Simulation summary

We ran r²SCAN+rVV10 on rescaled rev-vdW-DF2 geometries on Ge occupying a single Si vacancy 3.1 Å below the δ-Ni₂Si(100) surface with Ni termination (indices refer to a cell with b < a < c) (remark: the same calculation in rev-vdW-DF2 missed its lab check on pure metals) and found that its segregation energy relative to the equivalent site 3.5 Å below the surface (negative if this site is favored) is 0.00 eV.

We ran PBEsol on r²SCAN geometries on Ge on Al's site at the antiphase boundary on (112) in NiAl (Pm-3m) (with a shift of 1/2[11-1]) (remark: not checked against measurements) and found that its segregation energy at the site closest to the fault plane (negative = bound) is -0.230 eV.

When Ge-site V substitution at the I3 (T2) fault lying in the (0001) plane of Ge (P6₃/mmc, #194) (defect charge of +1) is calculated with PBEsol on r²SCAN geometries (remark: not checked against measurements; the charge may not stay on the guest), the segregation energy at the site closest to the fault plane (negative = bound) is 0.072 eV and the minimum segregation energy among sites near the fault, negative if attractive is 0.030 eV.

When Ir-site Be at the (111) ISF in Ir (Fm3̄m, #225) is calculated with PBEsol on r²SCAN geometries (remark: not checked against measurements), the segregation energy at the site closest to the fault plane (negative = bound) is -0.328 eV.

We ran r²SCAN (VASP) on Al-site Ga at the (111) ISF in AlP (F4̄3m, #216) (defect charge of 0) (remark: not checked against measurements) and found that its segregation energy at the site closest to the fault plane (negative = bound) is 0.009 eV and its minimum segregation energy among sites near the fault, negative if attractive is 0.001 eV.

When Cl substituting for Cu at the (111) coherent twin boundary in Cu (Fm3̄m, #225) is calculated with PBEsol on r²SCAN geometries (remark: not checked against measurements), the segregation energy at the site closest to the fault plane (negative = bound) is -0.051 eV and the minimum segregation energy among sites near the fault, negative if attractive is -0.062 eV.

When Mo_Ru at the (112) APB in AlRu (Pm3̄m, #221) (1/2[111̄] shift, after a sideways translation away from the ideal geometry) is calculated with RPBE on r²SCAN geometries (remark: not checked against measurements), the segregation energy at the site closest to the fault plane (negative = bound) is -0.964 eV.

We ran HSE06 on r²SCAN geometries on Ga-site Zr at the (111) ISF in GaN (F4̄3m, #216) (defect charge of +1) (remark: not checked against measurements) and found that its dopant segregation energy at the site closest to the fault plane, taken from the side of the polar fault with the lower dopant energy, negative values meaning segregation is favored is -0.035 eV and its dopant segregation energy at the most favorable site near the fault, taken from the side of the polar fault with the lower dopant energy, negative values meaning segregation is favored is -0.104 eV.